First-principles data

GGA-PBE predicts that LaLuO3 (lanthanum lutetium oxide) in P3m1, #156 has a formation energy of -3.5 eV/atom.
GGA-PBE gives Ge5C3 in Pmm2, #25 a formation energy of 0.5 eV/atom.
PET-MAD-S 1.6 (machine-learned potential) predicts that Al3Ga3N4As2 in P3m1 has a formation energy of -0.6 eV/atom.
GGA-PBE predicts that Zr3Ta5C8 in R-3m, #166 (remark: doubtful: it includes the strain energy of another functional's geometry) has a formation energy of -0.8 eV/atom.
rev-vdW-DF2 predicts that CdSnTe2 in P4mm has a formation energy of -0.1 eV/atom.
LDA gives Ga4NSb3 in Amm2, #38 (remark: doubtful: it includes the strain energy of another functional's geometry) a formation energy of 0.0 eV/atom.
PW91 gives Ta2NbWO8 in P2/m a formation energy of -2.5 eV/atom.
optB88-vdW gives CoIr3Si4 in Pm, #6 (remark: doubtful: it includes the strain energy of another functional's geometry) a formation energy of -0.5 eV/atom.
PBE+D3(BJ) predicts that AuScBr4 in C2/m has a formation energy of -1.2 eV/atom.
GGA-PBEsol predicts that BaPbTi2O6 in Pmm2 has a formation energy of -2.8 eV/atom.
GGA-PBE gives Ta5NbN3 in Cm, #8 a formation energy of -0.9 eV/atom.
GGA-PBEsol predicts that W2GeSi3 in Aem2, #39 has a formation energy of -0.3 eV/atom.